Calculated properties

| compound | system | method | remark | result |
|---|---|---|---|---|
| amorphous form of InGaZnO$_{4}$ | In atom (bonded to 5 O; to 6 O without the defect; 1.93 Å from the defect) at an O vacancy (charge 0; the missing O was bonded to 1 In, 1 Ga and 1 Zn; nearest metals Zn at 1.6 Å, Ga at 1.9 Å, In at 1.9 Å, Ga at 2.6 Å and Ga at 3.0 Å) | HSE06 on r2SCAN geometries | such values missed their lab check, which had only other elements; a learned potential made the glass | C_Q (e²qQ/h) of ¹¹⁵In 270 MHz |
| H interstitial in 2:2:1 (In:Ga:Zn) amorphous In-Ga-Zn oxide | Fermi energy at E$_{C}$, chemical potential set by ½H$_{2}$ | DD-PBE0 | a learned potential made the glass; the activation energy is too high, to judge by measurements | standard deviation among samples of the sum E$_{f}$(most stable site) + long-range E$_{m}$, charge +1 0.11 eV |
| gas-phase dissociative electron attachment e⁻ + InMe2(CH2Ph) → InMe(CH2Ph) + CH3⁻ | - | PBE0-D3(BJ)//ωB97X-D3(BJ) | not checked against measurements | thermochemical threshold at 0 K 2.60 eV |
| amorphous form of In$_{2}$O$_{3}$ | In atom (bonded to 5 O and 1 H; to 6 O without the defect; 2.00 Å from the defect) at an O vacancy holding two H (charge +2; as one H on metal and a hydroxyl; the missing O was bonded to 4 In; nearest metals In at 1.9 Å, In at 2.2 Å, In at 2.3 Å, In at 2.5 Å and In at 3.7 Å) | DFT-r2SCAN | not checked against measurements; a learned potential made the glass; without the cell's charged background, about 0.2 eV higher per unit of positive charge; with the core hole its sign may differ | initial-state In 1s core-level binding energy shift relative to the In average in the defect-free film 0.39 eV; initial-state In 1s core-level shift (CLS) from the same atom's binding energy in the pristine structure 0.75 eV |